formula, case, functional, remark, result
oxygen-vacancy–selenium complex near the amorphous SiO2/amorphous InGaZnO4 interface (model no. 2), 1.2 Å into the a-InGaZnO4 from interface 1, TASK, one site in one model; the glass itself may hold the carrier; its depth differs with its charge; the same calculation in HSE06 missed its lab check, thermodynamic transition level ε(+2/0) relative to the valence band maximum of amorphous InGaZnO4 0.62 eV
O-deficient site (V_O) with added S close to the a-Al2O3/a-InGaZnO4 interface, 0.6 Å into the a-Al2O3 from interface 1, HSE06, one site in one model; a metastable level; includes a wider rearrangement of the stack; this method missed its lab check, thermodynamic transition level ε(+2/+1) relative to the valence band maximum of amorphous InGaZnO4 2.61 eV; thermodynamic transition level ε(+1/0) relative to the valence band maximum of amorphous InGaZnO4 1.57 eV